First-principles data

compound, case, method, remark, "stable defect charge at E_F − E_V = 0, with E_V that of Si [e]", "q(E_F = E_C), Si [e]"
O vacancy near the interface of HfO₂/SiO₂ on Si(110), "0.6 Å into the amorphous SiO2 from interface 2, the first interface of SiO2 with HfO2, at a site bonded to 2 Hf + 1 Si", HISS, one site in one model; shallow levels aren't counted, 2, 0.00
interstitial H near the interface of SiO2 on Si(001) under 1.5% biaxial tension, "8.2 Å into the Si from interface 1, bonded to 2 Si at charge +1, bonded to 1 Si at charge -1", r2SCAN, one site in one model; shallow levels aren't counted, 1, 0.00
an N dangling bond (backed by two Si) near the interface of Si4O5N2 on Si(001), 3.7 Å into the amorphous Si4O5N2 from interface 2, HISS, one site in one model; shallow levels aren't counted, 0.00, -1
interstitial H near the Si₃N₄/Si(001) interface, "0.5 Å into the Si from interface 1, bonded to 1 N at charge +1, bonded to 1 Si at charge -1", HISS, one site in one model; shallow levels aren't counted; its depth differs with its charge, 1, -1